Formula & Symmetry & Case & Method & Remark & Result \\
\hline
MgNiP & P4/nmm & (100) slab, 11.3 Å slab & r²SCAN+rVV10 & - & average DOS within approximately ±0.2 eV of the Fermi level 0.574 states/eV per atom \\
CoCu6Al & P4/mmm & neutral Co vacancy defect (VCo), pure-element reservoirs, 32-atom supercell & r2SCAN & - & formation energy 0.95 eV \\
BaTaRuAs2 & I-4m2 & Ge substituting for As, 1 in 10 & r²SCAN+SOC & - & average DOS within approximately ±0.4 eV of the Fermi level 0.455 states/eV per atom \\
Tl2ReCl6 & Fm-3m & (111) slab, 16.9 Å slab & PBEsol & not the ground state & maximum site-projected spin moment 1.873 μB \\